interstitial C near the interface of SiO2 on 4H-SiC(1-100), 1.1 Å into the amorphous SiO2 from interface 1, bonded to 1 C + 1 O at charge +2, bonded to 1 O at charge -2 | DFT-HSE06 (remark: one site in one model; its rebonding leaves an atom further out short of a bond) | total spin magnetic moment (q = -2): 0.00 μB | d_min of the C atom (bond to O, q = -2): 1.131 angstrom | IAO-based partial atomic charge on C at total charge -2: 0.14 e
a Si vacancy near the interface of SiO2 on relaxed Si0.5Ge0.5(001), 3.3 Å into the Si0.5Ge0.5 from interface 2, at a site bonded to 2 Ge + 2 Si | DFT-HSE06 (remark: one site in one model) | total spin magnetic moment (q = -1): 1 μB | closest Ge–Ge distance across the vacancy at charge -1: 2.72 angstrom | largest local magnetic moment by Hirshfeld analysis, on Si, charge state -1: 0.45 μB
V_O + Cl near the interface of o-HfO2(100) on amorphous SiO2, at a depth of 0.7 Å in orthorhombic HfO2, measured from interface 1 | DFT-HSE06 (remark: one site in one model) | total spin magnetic moment (q = +1): 0.00 μB | d_min of the Cl atom (bond to Hf, q = +1): 2.389 angstrom | IAO-based partial atomic charge on Cl at total charge +1: -0.13 e
H interstitial near the Al2O3–Ge(001) interface, 0.7 Å into the amorphous Al2O3 from interface 1, the upper (001) face of Ge against Al2O3, bonded to 1 O at charge +1, bonded to 1 O at charge -1 | DFT-HSE06 (remark: one site in one model; the H stays a proton, with its electrons on the stack's own atoms; its depth differs with its charge) | total spin magnetic moment (q = -1): 0.00 μB | d_min of the H atom (bond to O, q = -1): 0.959 angstrom | IAO-based partial atomic charge on H at total charge -1: 0.42 e